First-principles data

Cs2HgPo2 (C2/m), +0.5% uniaxial strain along [001] | DFT (PBEsol) | volume: 51.2 Å³/atom